DFT results

| Formula | Space group | Case | Theory | Remark | ΔE_sub [eV] |
|---|---|---|---|---|---|
| 1T-NiTe2 | P-3m1 | Pb substituting for Ni, 1 in 9 | BLYP | doubtful: it includes the strain energy of another functional's geometry | 0.82 |
| Ca2NCl | R-3m | nitrogen-site germanium (Ge_{N}), substitution level 1/7 | PBE | doubtful: it includes the strain energy of another functional's geometry | 3.42 |
| Si4Ge3Sn | P3m1 | tin-site arsenic (As_{Sn}), substitution level 1/4 | r2SCAN | doubtful: it includes the strain energy of another functional's geometry | 0.02 |
| TaMo3S8 | P-6m2 | sulfur-site phosphorus (P_{S}) (site 4 of 4), substitution level 1/24 | SevenNet-l3i5 (machine-learned potential) | doubtful: it includes the strain energy of another functional's geometry | 0.91 |
| TaWS2Se2 | P3m1 | sulfur-site chlorine (Cl_{S}) (next to 3 W), substitution level 1/8 | r2SCAN+D3(BJ) | - | 0.83 |
| CrO3 | Ama2 | oxygen-site chlorine (Cl_{O}) (site 2 of 3), substitution level 1/24 | LDA | doubtful: it includes the strain energy of another functional's geometry | 0.65 |
| beta-MoSi2 | P6222 | B substituting for Si, 1 in 18 | PET-MAD-S 1.6 (machine-learned potential) | - | 1.07 |
| Ga2AlAs2Sb | Pmn2_1 | antimony-site germanium (Ge_{Sb}), substitution level 1/4 | PBE | doubtful: it includes the strain energy of another functional's geometry | 0.62 |
| InAl2P3 | P3m1 | aluminum-site tin (Sn_{Al}) (site 1 of 2), substitution level 1/8 | PBEsol | - | 1.73 |
| In2GaAlO6 | P-6m2 | gallium-site cadmium (Cd_{Ga}), substitution level 1/4 | PBEsol | - | 4.31 |
| double perovskite Ba2CaIrO6 | - | iridium-site antimony (Sb_{Ir}), substitution level 1/4 | PET-OMat-S (machine-learned potential) | not the ground state | -2.41 |
| Ga2SeS | P-6m2 | gallium-site cadmium (Cd_{Ga}) (next to 1 Ga and 3 S), substitution level 1/16 | PBE+D3(BJ) | - | 1.07 |
| W2CoAl5 | P4/mmm | aluminum-site gallium (Ga_{Al}) (next to 8 Al and 4 W), substitution level 1/20 | PBEsol | - | 0.21 |
| TaMoCo4 | F-43m | cobalt-site ruthenium (Ru_{Co}), substitution level 1/16 | PET-OMat-S (machine-learned potential) | - | 0.26 |
| luzonite-type InGa3N4 | - | indium-site zinc (Zn_{In}), substitution level 1/4 | SevenNet-l3i5 (machine-learned potential) | - | 0.21 |
| Zn2SSe | P-4m2 | selenium-site phosphorus (P_{Se}), biaxial ε∥ = -0.8% on (001), doping level 1/8 | PBE | doubtful: it includes the strain energy of another functional's geometry | 1.81 |
| SrLaAlO4 | I4mm | Pb substituting for Al, 1 in 5 | PBEsol | - | 8.76 |
| Sn2Si3Ge5 | Cm | tin-site gallium (Ga_{Sn}) (site 1 of 2), substitution level 1/6 | PBE | doubtful | -0.25 |
| BaNaP6 | Cm | sodium-site hafnium (Hf_{Na}), substitution level 1/4 | LDA | doubtful: it includes the strain energy of another functional's geometry | -0.13 |
| GeSiN2O | Cm | Al substituting for Si, 1 in 6 | PET-OMat-S (machine-learned potential) | - | 0.74 |
| BiSb3Te6 | Cm | antimony-site scandium (Sc_{Sb}) (site 2 of 3), substitution level 1/9 | PBE+D3(BJ) | - | -2.59 |
| Sn2GeSiO8 | Imm2 | tin-site aluminum (Al_{Sn}) (site 1 of 2), substitution level 1/8 | PBE+D3 | doubtful: it includes the strain energy of another functional's geometry | -2.01 |
| AgCu2Al2 | R3m | aluminum-site gallium (Ga_{Al}) (next to 3 Ag, 6 Al and 3 Cu), substitution level 1/14 | SevenNet-0 (machine-learned potential) | - | 0.09 |
| W2Mo2SSe7 | P3m1 | Bi substituting for W (site 2 of 2), 1 in 6 | LDA | doubtful: it includes the strain energy of another functional's geometry | 5.01 |